Zr2SnPtS8 (space group P3m1); DFT-LDA; calculated min. direct gap: 1.092 eV
Pt2CuLi (space group Fm-3m), on the lattice of Pt2CuZn; DFT (r2SCAN); average nearest-neighbor distance: 2.610 angstrom; mean Li-site bond distance (CN = 8): 2.610 angstrom
InB3P3As (space group P3m1); DFT-LDA; E_form: -0.05 eV/atom
Al2 S1 Se1 Te1 (space group No. 8); DFT (PBEsol); lowest Γ-point phonon frequency excluding acoustic modes (imaginary reported as negative): 51.36 1/cm
ordered Ga0.5Al0.5N (space group No. 26), -3% biaxial strain parallel to (001); DFT (PBEsol); strain energy per atom: 29.75 meV/atom; mean in-plane stress σ∥ (positive = tensile): -14.76 GPa
C1 N3 Ru1 Ta3 (space group No. 6); optPBE-vdW; volume per atom: 11.1 Å^3/atom
Ca1 Mg5 P4 (space group No. 164); hybrid DFT (HSE06); calculated bandgap energy: 1.95 eV
Mg1 Mn2 O3 (space group No. 71); r2SCAN+rVV10 (remark: not the ground state); largest on-site spin moment: 4.385 μB